DFT results

With r²SCAN, we obtain for Y2Zn15Al2 (R-3m) a theoretical band gap Eg of 0.0 eV.
Calculations on trigonal PmCs3Sb2O6 (P-3m1, #164) with r²SCAN yield a Sb 5p orbital occupancy per atom of 1.8, a VBM-referenced center of mass of the occupied Sb 5p partial DOS of -2.97 eV, an O 2p orbital occupancy per atom of 5.1 and a VBM-referenced center of mass of the occupied O 2p partial DOS of -1.98 eV.
With r²SCAN, we obtain for monoclinic Ni3CrAs4 (P2/m, #10) a C46 of -1.7 GPa.
Calculations on tetragonal GaTlSe2 (I4/mcm, #140) with HSE06 yield a theoretical band gap Eg of 0.9 eV. As measured, GaTlSe2 (monoclinic, C2/c) has a band gap of 1.95 eV (indirect).
Calculations on tetragonal NpCeS4 (P4/mmm, #123) with r²SCAN shifted to the HSE06 gap yield a static refractive index n(0) of 3.12, an electronic contribution to the dielectric constant of 9.74, a refractive index at 589 nm of 4.41, a birefringence in the long-wavelength limit of 0.010, a 589 nm birefringence of 0.243 and an energy at which direct absorption first reaches 1 per micrometre of 1.80 eV.
With r²SCAN, we obtain for tetragonal AgFeBaP (P4/nmm, #129) an electric field gradient Vzz at Ba of -12.1 ×10²¹ V/m², an electric field gradient asymmetry η at the barium nucleus of 0.03, an absolute value of the nuclear quadrupole coupling constant of barium of 69.0 MHz, a frequency of the uppermost Ba NQR line of 34.5 MHz, an electric field gradient Vzz at Fe of 0.64 ×10²¹ V/m² and an electric field gradient asymmetry η at the iron nucleus of 0.41.
Calculations on orthorhombic IrNiNaO4 (Imma, #74) with r²SCAN+U yield a nearest-neighbour Ir–O distance of 1.92 angstrom, a nearest-neighbour Ni–O distance of 2.04 angstrom and a nearest-neighbour Na–O distance of 2.19 angstrom.
Calculations on cubic TiNi3S4 (P-43m, #215) with r²SCAN yield a plasma frequency ωp of 0.96 eV, a root-mean-square Fermi velocity of 1.51 ×10⁵ m/s and a ρ·λ of 84.3 ×10⁻¹⁶ Ω m².